First-principles data

r2SCAN+SOC run on Zr3GaN2 [P63/mmc], As substituting for N, 1 in 12 (remark: doubtful: it includes the strain energy of another functional's geometry) finished: ΔE_sub = 3.67 eV
HISS run on bismuth trifluoride(0001) surface [P-3c1], 10.7-Å-thick slab (remark: doubtful: it includes the strain energy of another functional's geometry) finished: surface energy = 0.28 J/m2
BEEF-vdW run on Zn7S6Te [R3m], neutral point defect Te_{Zn} (site 2 of 7), supercell size: 42 atoms finished: calculated energy separation between the highest filled and lowest empty states = 0.030 eV
GFN1-xTB (tight binding) run on SiGe4C3 [I-42m] finished: volume = 15.1 A^3/atom
DFT (r2SCAN) run on La2Cu2Ga [P4/mbm], point defect In_{Ga}, site fraction 1/6 finished: D(E) averaged from about 0.4 eV below to about 0.4 eV above EF = 0.686 states/eV per atom
PET-OMat-S (machine-learned potential) run on Rh4CoGa5 [P4/mmm] finished: lowest zone-centre optic mode frequency (negative when imaginary) = 53.08 1/cm
r2SCAN+rVV10 run on niobium diselenide [P6_3/mmc] finished: D(E) averaged from about 0.4 eV below to about 0.4 eV above EF = 0.593 states/eV per atom
SevenNet-0 (machine-learned potential) run on ZrCoBC(1 0 0) surface [P4/nmm], 5.0-Å-thick slab finished: surface energy = 2.37 J/m2
DFT (r2SCAN) run on ordered CuAl0.25Ga0.75Te2 [C2] finished: electron effective mass = 0.09 m_e
optB88-vdW run on AuSnAs(11-20) surface [P3m1], 3.9-Å-thick slab (remark: doubtful: it includes the strain energy of another functional's geometry) finished: surface energy = 0.56 J/m2
hybrid DFT (HSE06) run on EuCoO3 [Pnma], (001) surface, 10.5 Å film (remark: doubtful: it includes the strain energy of another functional's geometry) finished: surface energy = 1.29 J/m2
r2SCAN+SOC run on Pd7In3 [C2/m] (remark: doubtful: it includes the strain energy of another functional's geometry) finished: heat of formation = -0.54 eV/atom